the gas-phase reaction AsMe2(NHMe) → AsMe2 + NHMe
functional: a collision-limit estimate on PBE0-D3(BJ)
remark: not checked against measurements
upper limit of log10 k∞ (k∞ in s⁻¹) at 200 °C: -8.6
upper limit of log10 k∞ (k∞ in s⁻¹) at 300 °C: -3.8
upper limit of log10 k∞ (k∞ in s⁻¹) at 400 °C: -0.5

gas-phase reaction Se(SiH3)Cl → SeCl + SiH3
functional: a collision-limit estimate on PBE0-D3(BJ)
remark: not checked against measurements
upper limit of log10 k∞ (k∞ in s⁻¹) at 200 °C: -14.5
upper limit of log10 k∞ (k∞ in s⁻¹) at 300 °C: -9.0
upper limit of log10 k∞ (k∞ in s⁻¹) at 400 °C: -5.1

gas-phase reaction SiPh(OMe)3 → SiPh(OMe)2 + OMe
functional: a collision-limit estimate on ωB97M(2)//PBE0-D3(BJ)
remark: not checked against measurements
upper limit of log10 k∞ (k∞ in s⁻¹) at 200 °C: -37.5
upper limit of log10 k∞ (k∞ in s⁻¹) at 300 °C: -27.6
upper limit of log10 k∞ (k∞ in s⁻¹) at 400 °C: -20.6

the gas-phase reaction AsMe2(OiPr) → AsMe2 + OiPr
functional: a collision-limit estimate on ωB97M-V//PBE0-D3(BJ)
remark: not checked against measurements
upper limit of log10 k∞ (k∞ in s⁻¹) at 200 °C: -14.0
upper limit of log10 k∞ (k∞ in s⁻¹) at 300 °C: -8.2
upper limit of log10 k∞ (k∞ in s⁻¹) at 400 °C: -4.1

gas-phase reaction [V(SMe)4]2 → 2 V(SMe)4
functional: a collision-limit estimate on r2SCAN-D4//PBE0-D3(BJ)
remark: not checked against measurements; a ground state's spin is unsure
upper limit of log10 k∞ (k∞ in s⁻¹) at 200 °C: 10.5
upper limit of log10 k∞ (k∞ in s⁻¹) at 300 °C: 12.0
upper limit of log10 k∞ (k∞ in s⁻¹) at 400 °C: 13.1

gas-phase reaction GeH(NMe2)3 → Ge(NMe2)3 + H
functional: a collision-limit estimate on PBE0-D3(BJ)
remark: not checked against measurements
upper limit of log10 k∞ (k∞ in s⁻¹) at 200 °C: -18.4
upper limit of log10 k∞ (k∞ in s⁻¹) at 300 °C: -12.2
upper limit of log10 k∞ (k∞ in s⁻¹) at 400 °C: -7.9

gas-phase reaction Ru(iPr-amd)2 → Ru(iPr-amd) + iPr-amd, iPr-amd: N,N'-diisopropylacetamidinato
functional: a collision-limit estimate on PBE0-D3(BJ)
remark: not checked against measurements; a ground state's spin is unsure
upper limit of log10 k∞ (k∞ in s⁻¹) at 200 °C: -24.3
upper limit of log10 k∞ (k∞ in s⁻¹) at 300 °C: -16.2
upper limit of log10 k∞ (k∞ in s⁻¹) at 400 °C: -10.5

gas-phase reaction IrCp(CO)(PH3) → IrCp(PH3) + CO
functional: a collision-limit estimate on PBE0-D3(BJ)
remark: not checked against measurements; a species has a lower, rearranged form
upper limit of log10 k∞ (k∞ in s⁻¹) at 200 °C: -15.3
upper limit of log10 k∞ (k∞ in s⁻¹) at 300 °C: -9.4
upper limit of log10 k∞ (k∞ in s⁻¹) at 400 °C: -5.3

gas-phase reaction [Sn(OEt)2]2 → 2 Sn(OEt)2
functional: a collision-limit estimate on r2SCAN-D4//PBE0-D3(BJ)
remark: not checked against measurements
upper limit of log10 k∞ (k∞ in s⁻¹) at 200 °C: 1.6
upper limit of log10 k∞ (k∞ in s⁻¹) at 300 °C: 4.8
upper limit of log10 k∞ (k∞ in s⁻¹) at 400 °C: 7.0

gas-phase reaction [Pb(OH)2]2 → 2 Pb(OH)2
functional: a collision-limit estimate on CCSD(T)//PBE0-D3(BJ)
remark: not checked against measurements
upper limit of log10 k∞ (k∞ in s⁻¹) at 200 °C: 0.3
upper limit of log10 k∞ (k∞ in s⁻¹) at 300 °C: 3.5
upper limit of log10 k∞ (k∞ in s⁻¹) at 400 °C: 5.8

gas-phase reaction WCl5(OtBu) → WCl5 + OtBu
functional: a collision-limit estimate on ωB97M-V//PBE0-D3(BJ)
remark: not checked against measurements; unsure, as CCSD(T) disagrees; spin-orbit coupling is treated only roughly
upper limit of log10 k∞ (k∞ in s⁻¹) at 200 °C: -9.3
upper limit of log10 k∞ (k∞ in s⁻¹) at 300 °C: -4.3
upper limit of log10 k∞ (k∞ in s⁻¹) at 400 °C: -0.7

gas-phase reaction WO(NH2)4 → WO(NH2)3 + NH2
functional: a collision-limit estimate on PBE0-D3(BJ)
remark: not checked against measurements
upper limit of log10 k∞ (k∞ in s⁻¹) at 200 °C: -11.5
upper limit of log10 k∞ (k∞ in s⁻¹) at 300 °C: -6.1
upper limit of log10 k∞ (k∞ in s⁻¹) at 400 °C: -2.4

gas-phase reaction Sn(OAc)2 → Sn(OAc) + OAc
functional: a collision-limit estimate on ωB97M-V//PBE0-D3(BJ)
remark: not checked against measurements
upper limit of log10 k∞ (k∞ in s⁻¹) at 200 °C: -26.0
upper limit of log10 k∞ (k∞ in s⁻¹) at 300 °C: -18.0
upper limit of log10 k∞ (k∞ in s⁻¹) at 400 °C: -12.4

gas-phase reaction SnF4(OMe2) → SnF4 + Me2O
functional: a collision-limit estimate on r2SCAN-D4//PBE0-D3(BJ)
remark: not checked against measurements
upper limit of log10 k∞ (k∞ in s⁻¹) at 200 °C: 7.8
upper limit of log10 k∞ (k∞ in s⁻¹) at 300 °C: 9.5
upper limit of log10 k∞ (k∞ in s⁻¹) at 400 °C: 10.7

gas-phase reaction GeEtCl3 → GeCl3 + Et
functional: a collision-limit estimate on ωB97M-V//PBE0-D3(BJ)
remark: not checked against measurements
upper limit of log10 k∞ (k∞ in s⁻¹) at 200 °C: -15.1
upper limit of log10 k∞ (k∞ in s⁻¹) at 300 °C: -9.0
upper limit of log10 k∞ (k∞ in s⁻¹) at 400 °C: -4.7

gas-phase reaction ZrCpMe3 → ZrCpMe2 + Me
functional: a collision-limit estimate on ωB97M-V//PBE0-D3(BJ)
remark: not checked against measurements
upper limit of log10 k∞ (k∞ in s⁻¹) at 200 °C: -15.5
upper limit of log10 k∞ (k∞ in s⁻¹) at 300 °C: -9.7
upper limit of log10 k∞ (k∞ in s⁻¹) at 400 °C: -5.6

gas-phase reaction SiH3(NH2) → SiH3 + NH2
functional: a collision-limit estimate on r2SCAN-D4//PBE0-D3(BJ)
remark: not checked against measurements
upper limit of log10 k∞ (k∞ in s⁻¹) at 200 °C: -26.3
upper limit of log10 k∞ (k∞ in s⁻¹) at 300 °C: -18.6
upper limit of log10 k∞ (k∞ in s⁻¹) at 400 °C: -13.3

gas-phase reaction GaF3(NMe3) → GaF3 + NMe3
functional: a collision-limit estimate on ωB97M(2)//PBE0-D3(BJ)
remark: not checked against measurements
upper limit of log10 k∞ (k∞ in s⁻¹) at 200 °C: -2.0
upper limit of log10 k∞ (k∞ in s⁻¹) at 300 °C: 1.6
upper limit of log10 k∞ (k∞ in s⁻¹) at 400 °C: 4.0

gas-phase reaction TeCl → Te + Cl
functional: a collision-limit estimate on ωB97M(2)//PBE0-D3(BJ)
remark: not checked against measurements; spin-orbit coupling is treated only roughly
upper limit of log10 k∞ (k∞ in s⁻¹) at 200 °C: -13.8
upper limit of log10 k∞ (k∞ in s⁻¹) at 300 °C: -8.8
upper limit of log10 k∞ (k∞ in s⁻¹) at 400 °C: -5.3

gas-phase reaction GaCl2(OtBu) → GaCl2 + OtBu
functional: a collision-limit estimate on CCSD(T)//PBE0-D3(BJ)
remark: not checked against measurements
upper limit of log10 k∞ (k∞ in s⁻¹) at 200 °C: -22.4
upper limit of log10 k∞ (k∞ in s⁻¹) at 300 °C: -15.0
upper limit of log10 k∞ (k∞ in s⁻¹) at 400 °C: -9.8

gas-phase reaction BF2(OH) → BF(OH) + F
functional: a collision-limit estimate on ωB97M(2)//PBE0-D3(BJ)
remark: not checked against measurements
upper limit of log10 k∞ (k∞ in s⁻¹) at 200 °C: -59.9
upper limit of log10 k∞ (k∞ in s⁻¹) at 300 °C: -46.4
upper limit of log10 k∞ (k∞ in s⁻¹) at 400 °C: -36.9

gas-phase reaction RhCl(cod) → Rh(cod) + Cl, cod: 1,5-cyclooctadiene
functional: a collision-limit estimate on PBE0-D3(BJ)
remark: not checked against measurements
upper limit of log10 k∞ (k∞ in s⁻¹) at 200 °C: -26.9
upper limit of log10 k∞ (k∞ in s⁻¹) at 300 °C: -19.2
upper limit of log10 k∞ (k∞ in s⁻¹) at 400 °C: -13.8

gas-phase reaction BiF → Bi + F
functional: a collision-limit estimate on r2SCAN-D4//PBE0-D3(BJ)
remark: not checked against measurements; spin-orbit coupling is treated only roughly
upper limit of log10 k∞ (k∞ in s⁻¹) at 200 °C: -27.0
upper limit of log10 k∞ (k∞ in s⁻¹) at 300 °C: -19.6
upper limit of log10 k∞ (k∞ in s⁻¹) at 400 °C: -14.4

gas-phase reaction TaF2(OH)3 → TaF(OH)3 + F
functional: a collision-limit estimate on PBE0-D3(BJ)
remark: not checked against measurements
upper limit of log10 k∞ (k∞ in s⁻¹) at 200 °C: -45.1
upper limit of log10 k∞ (k∞ in s⁻¹) at 300 °C: -34.0
upper limit of log10 k∞ (k∞ in s⁻¹) at 400 °C: -26.1